thermal Ru ALD on Ru(0001) using Ru(C₆H₆)(TMM) followed by H₂, doses: 10 Pa for 2 s then 100 Pa for 10 s, with 5 s purges, tmm: trimethylenemethane by a mean-field microkinetic model on optB88-vdW//rev-vdW-DF2 (worse than guessing on published processes) (remark: this model missed its lab check; the model has no sink for the precursor's carbon, so any that stays limits growth; no growth of Ru, with solid C favoured; that may be false, as this functional puts deposition too far uphill; not yet steady) => net Ru growth per cycle at 100 °C 0.053 atoms/nm², net Ru growth per cycle at 200 °C 0.026 atoms/nm²
thermal ALD of RuSi on Ru/Si-terminated CsCl-type RuSi(110) from Ru(tmm)(CO)3, then SiH3Cl, doses: 10 Pa for 2 s then 100 Pa for 10 s, with 5 s purges, tmm: trimethylenemethane by a mean-field microkinetic model on rev-vdW-DF2 (worse than guessing on published processes) (remark: this model missed its lab check; the model has no sink for the precursor's carbon, so any that stays limits growth; saturation is unsure, as dense layers rebuild the surface; no growth of RuSi, with solid SiC favoured; that may be false, as this functional puts deposition too far uphill; not yet steady) => net Ru growth per cycle at 300 °C 0.00 atoms/nm², net Si growth per cycle at 300 °C 0.00 atoms/nm², net Ru growth per cycle at 400 °C 0.00 atoms/nm², net Si growth per cycle at 400 °C 0.0059 atoms/nm²